{"formula": "hexagonal MoCrC2", "sg": "No. 194", "xc": "r²SCAN+rVV10", "electronic density of states near the Fermi level (within about 0.4 eV) [states/eV per atom]": 0.359}
{"formula": "HfTiSiGe", "sg": "Pmmm", "xc": "LAK", "electronic density of states near the Fermi level (within about 0.4 eV) [states/eV per atom]": 0.479}
{"formula": "rock-salt YP", "sg": "Fm-3m", "xc": "SCAN", "electronic density of states near the Fermi level (within about 0.4 eV) [states/eV per atom]": 0.086}
{"formula": "TiVSi4", "sg": "F222", "xc": "DFT-LDA", "electronic density of states near the Fermi level (within about 0.4 eV) [states/eV per atom]": 0.369}
{"formula": "monoclinic AuAl", "sg": "No. 11", "case": "(010) facet, 3.5 Å film", "xc": "DFT (PBEsol)", "remark": "doubtful", "electronic density of states near the Fermi level (within about 0.4 eV) [states/eV per atom]": 0.428}
{"formula": "orthorhombic Ca2NiH4", "sg": "No. 65", "case": "substitutional Li impurity at the Ca site, 1 in 8", "xc": "DFT (r2SCAN)", "electronic density of states near the Fermi level (within about 0.4 eV) [states/eV per atom]": 0.266}
{"formula": "NbWS3Se", "sg": "P3m1", "case": "neutral S vacancy (site 3 of 3), 24-atom cell", "xc": "PBE+D3(BJ)", "electronic density of states near the Fermi level (within about 0.4 eV) [states/eV per atom]": 0.295}
{"formula": "trigonal CSi2", "sg": "No. 156", "xc": "DFT (r2SCAN)", "electronic density of states near the Fermi level (within about 0.4 eV) [states/eV per atom]": 0.162}
{"formula": "trigonal Ga3NPAs", "sg": "No. 156", "case": "substitutional Sn impurity at the As site, 1 in 4", "xc": "DFT (PBEsol)", "electronic density of states near the Fermi level (within about 0.4 eV) [states/eV per atom]": 0.138}
{"formula": "trigonal VSi2", "sg": "No. 151", "case": "substitutional Bi impurity at the Si site, 1 in 18", "xc": "DFT (r2SCAN)", "electronic density of states near the Fermi level (within about 0.4 eV) [states/eV per atom]": 0.447}
{"formula": "trigonal CSi3", "sg": "No. 156", "case": "neutral Si vacancy (next to 1 C), 36-atom cell", "xc": "DFT (PBEsol)", "electronic density of states near the Fermi level (within about 0.4 eV) [states/eV per atom]": 0.162}
{"formula": "monoclinic HfZrSe2Te2", "sg": "No. 10", "case": "substitutional Sb impurity at the Te site, 25% Sb", "xc": "rev-vdW-DF2", "electronic density of states near the Fermi level (within about 0.4 eV) [states/eV per atom]": 0.315}
{"formula": "IrWO5", "sg": "Amm2", "case": "neutral O vacancy (next to 2 Ir and 1 W), 28-atom cell", "xc": "DFT-LDA", "electronic density of states near the Fermi level (within about 0.4 eV) [states/eV per atom]": 0.313}
{"formula": "orthorhombic La2CuO4", "sg": "No. 69", "xc": "DFT (PBEsol)", "electronic density of states near the Fermi level (within about 0.4 eV) [states/eV per atom]": 0.173}
{"formula": "hexagonal IrAl5Cu", "sg": "No. 187", "case": "substitutional Au impurity at the Al site (site 6 of 6), 10% Au", "xc": "PW91", "electronic density of states near the Fermi level (within about 0.4 eV) [states/eV per atom]": 0.409}
{"formula": "orthorhombic PtPd3Si4", "sg": "No. 36", "xc": "DFT (r2SCAN)", "electronic density of states near the Fermi level (within about 0.4 eV) [states/eV per atom]": 0.252}